Calculations on the reaction Mo(MeCp)(CO)2(NO) → Mo(MeCp)(CO)(NO)* + CO (Mo(MeCp)(CO)2(NO) = dicarbonyl(methylcyclopentadienyl)(nitrosyl)molybdenum) on amorphous SiO2 with 4.1 OH per 100 Å² of surface (1.45 nm² supercell) with r²SCAN+rVV10 (remark: one patch of a glass that a learned potential made; the slab has a lower form) yield a Bader atomic charge of the O atom taking part in the reaction, at the transition state of -1.50 e, a Bader atomic charge of the Mo atom taking part in the reaction, at the transition state of 1.59 e and a Bader atomic charge of the C atom taking part in the reaction, at the transition state of 1.11 e.